First-principles data

We ran r²SCAN on reidite-type HfSiO$_{4}$ (101) (HfO-terminated, with O beneath, from the bulk band edges) and found that its EA is 1.2 eV.